Crystal & Symmetry & System & Theory & Remark & Mean electron mass [m_e] \\
\hline
C$_6$HCl$_2$N$_3$O$_6$ & C2 & - & LDA & doubtful & 7.28 \\
beta-SeSn & - & +2% uniaxial strain along [001], other dimensions held & r²SCAN+rVV10 & - & 0.20 \\
GeO$_6$SnZn$_2$ & R3 & - & LDA & - & 0.20 \\
BaHfSb2O8 & C2/m & - & GGA-PBEsol & - & 0.45 \\
AgGaS$_2$ & P3m1 & +3% uniaxial strain along [11-20], other dimensions held & HSE & doubtful: the cells may differ in a second way, such as a distortion that only some of them made, so their differences needn't come from the stated change & 0.43 \\
C$_2$H$_8$N$_2$ & P2$_1$/c & at 2 GPa & HSE06+D3 & - & 0.60 \\
Ge2ZrF8 & C2/m & -0.5% uniaxial strain along [010] & r²SCAN+rVV10 & doubtful & 1.72 \\
SnSi5 & P2/c & - & optB88-vdW & - & 0.27 \\
LiPSeTe & R3m & - & mBJ & - & 0.09 \\
KTlAu2I4 & I222 & - & r²SCAN & doubtful & 1.01 \\
GdHO & R$\bar{3}$m & +1.5% biaxial strain in the (0001) plane & r²SCAN & - & 0.72 \\
C$_4$H$_{16}$B$_5$NO$_{11}$ & P1 & -0.75% biaxial strain in the (001) plane & HSE12 & - & 0.72 \\
rhombohedral Se & R-3 & at 1.5 GPa & rSCAN & - & 0.38 \\
Cs3TaO4 & I-42m & - & GGA-PBEsol & - & 0.47 \\
KRuF6 & R-3 & - & vdW-DF-cx & doubtful & 5.21 \\
C$_{16}$H$_{12}$O$_2$Se$_9$ & P$\bar{1}$ & - & rVV10 & doubtful & 6.55 \\
C$_{12}$H$_{10}$P$_2$Te$_2$ & P1 & - & HSE06+D3 & - & 2.14 \\
MgHf2O5 & Cmcm & - & TM & - & 0.48 \\
CSe$_2$ & P4$_2$/mnm & at 1 GPa & HISS & doubtful & 0.79 \\
Br$_2$Li$_4$O & I4/mmm & +1% biaxial strain in the (110) plane & GGA-PBEsol & - & 0.42 \\
Br$_6$CsSbSn & P312 & - & TM & - & 0.65 \\
C$_2$SiTi & P6$_3$mc & - & GGA-PBEsol & - & 0.65 \\
O$_6$Pb$_2$WZn & Fm$\bar{3}$m & - & r²SCAN+rVV10 & - & 1.38 \\
CaSeO3 & P21/c & - & r²SCAN & - & 1.34 \\